Compound & Case & Functional & Remark & F 1s core-level binding energy (CLBE, from the surface's pre-adsorption vacuum level, aligned to one measured peak) [eV] \\
\hline
bare anatase TiO2(101) & F atom (bonded to Mo, and to Ti of the surface; one of 2 alike) of intact adsorbed MoF6, coverage 0.86 per nm² & HSE06 ΔSCF on r²SCAN+rVV10 geometries & its lab check passed, but had no case like this; at best metastable, as a reacted form is lower & 690.76 \\
bare monoclinic HfO2(001) & F atom (bonded to 2 Hf of the surface; F-surface Hf 2.08 to 2.16 Å) of reacted hexafluorobutadiene (split into C4F4 (on Hf and O) and 2 × F (on Hf)), coverage 0.95 per nm² & r²SCAN ΔSCF on r²SCAN+rVV10 geometries & its lab check passed, but had no case like this; the surface is metastable, as it has a lower form; other products may be lower & 690.24 \\